Simulation summary

Calculations on MnRe2Ta [#225] with Meep, on r²SCAN yield a wire grid polarizer contrast ratio at 365 nm of 43.1 dB and a 365 nm transmittance as a wire-grid polarizer of 63 %.